Calculated properties

When As substituting for O (next to 2 Ti) in BaTiO3 in Amm2 (1 in 24) is calculated with LDA (remark: doubtful: it includes the strain energy of another functional's geometry), the substitution energy E_sub is 9.40 eV.